CaIn₂Te₄ in I4̄ by r2SCAN+rVV10 shifted to the HSE06 gap → index of refraction at 589 nm for light polarized perpendicular to the c-axis 3.19, refractive index at 589 nm for light polarized along c 2.85
SrMnP₂O₇ in P2₁/c by r2SCAN+U shifted to the HSE06 gap → refractive index at 589 nm normal to the ab plane 1.64, b-axis refractive index at 589 nm 1.64, n_a(589 nm) 1.66